crystal, case, method, remark, result
rutile-type TiO2 with 2 substitutional Gd on the Ti sublattice and 1 vacancy on the O sublattice per 8-formula-unit cell, "clamped single-domain crystal at 0 K, lowest-energy atomic arrangement found, optimized at zero stress, space group Imm2, referred to ideal rutile axes a ≤ b", PBEsol, the same calculation in r2SCAN+rVV10 missed its lab check; its symmetry isn't settled; undoped rutile TiO2 comes out much too soft, smallest eigenvalue of the static dielectric tensor 14.2; middle principal value of the diagonalised static permittivity tensor 49.5; maximum principal static relative permittivity 52.9
"HfO2 in the polar orthorhombic Pca2_1 structure with Ce replacing 12.5% of the cations, the dopants filling adjacent (001) cation planes of the polar phase in turn", "no external stress, supercell composition Hf28Ce4O64", r2SCAN, -, "average clamped static dielectric constant 24.5; long-axis (a) static dielectric constant, strain-clamped 21.6; clamped static relative permittivity along b 25.9; clamped static relative permittivity along the polar axis c 26.0"
bare (110) face of molybdenum, "reaction [C5H7O2]* + MoO2Cl2 → Cl* + [C5H7O2]MoO2Cl* at a full inhibitor layer of acetylacetone (enol) (bound by Hacac → C5H7O2* + ½ H2; 3.3 per nm²), 1.54 nm² periodic slab model", rev-vdW-DF2//r2SCAN+rVV10, not checked against measurements, E(adsorbed products) − E(separated reactants) -0.27 eV
m-hafnium dioxide, "interstitial Mo (Mo(i)), charge +2, spin 1, about Ci symmetry, nucleus: O with 4 Hf at 2.18 to 2.44 Å and 1 Mo at 2.37 Å, 2.37 Å from the atom with the most spin, mean of 2 alike", HSE06, the ground state is unsure, ¹⁷O principal hyperfine coupling constant (smallest in magnitude) 0.90 MHz; ¹⁷O HFC principal value Aii (second largest in magnitude) -1.12 MHz; ¹⁷O principal hyperfine coupling constant (largest in magnitude) 2.96 MHz; A_iso^core(¹⁷O) -0.27 MHz
the gas-phase dissociative electron attachment e⁻ + Mo(OH)3 → Mo(OH)2⁻ + OH, -, PBE0-D3(BJ)//ωB97X-D3(BJ), not checked against measurements, thermochemical threshold Eth(0 K) 3.76 eV
"NH2/H-terminated AlN(10-10) (one NH2 on each surface Al, one H on each surface N)", "band of the scissor of NH2 bonded to Al and Hf (mixed with the scissor of NH2 bonded to Al; one mode per cell) at the reacting site after the step N-H* + HfCl4 → N-HfCl3* + HCl, slab model with a cell area of 0.9 nm²", HSE06-D3(BJ), the product may have lower forms, wave number (harmonic) 1554 cm-1
gas-phase reaction CuCl(NMe3) → CuCl + NMe3, -, PBE0-D3(BJ), -, "Cu-N bond length to the leaving ligand in the reactant 1.937 Å; Σ(Wiberg-Mayer bond orders) to the leaving ligand 0.29; compliance-based force constant of the bond that breaks 164 N/m; Q_Bader(L), L = leaving ligand, reactant geometry 0.15 e; bond snapping energy (electronic, unrelaxed fragments) 188 kJ mol⁻¹"
bare (100) face of copper, "reaction aniline → NHPh* + H* (by N-H scission), 1.01 nm² periodic slab model", optB88-vdW//r2SCAN+rVV10, not checked against measurements, E(adsorbed products) − E(separated reactants) -0.55 eV